Compound, Space group, Method, IP [eV]
Mg2HgZnSe4(102), "I-42m, #121", r²SCAN, 6.2
Mg5ZnO6(10-1), "C2/m, #12", r²SCAN, 5.0
copper indium telluride(110), "I-42d, #122", r²SCAN+rVV10, 4.8
PbNiF6(01-12), "R-3, #148", r²SCAN, 8.6
MgHgS2(001), "P-4m2, #115", r²SCAN, 6.3
PbW2O8(011), "P2/c, #13", r²SCAN, 9.1
BaSi2-type strontium digermanide(001), -, r²SCAN, 3.3
olivine-type NaYGeO4(010), -, r²SCAN, 5.9